DFT results

With HSE06, we obtain for a complex of a fluorine-for-oxygen substitution and a titanium-for-magnesium substitution in rocksalt MgO (charge 0, spin 3/2, about Cs symmetry, nucleus: Mg with 5 O at 2.03 to 2.13 Å, 2.93 Å from the atom with the most spin, mean of 2 alike) (remark: the isotropic part lacks core polarization) a magnesium-25 hyperfine interaction along the principal axis of weakest coupling of -7.37 MHz, a ²⁵Mg principal hyperfine coupling constant of intermediate magnitude of -7.41 MHz and a largest-magnitude ²⁵Mg A-tensor eigenvalue of -9.18 MHz.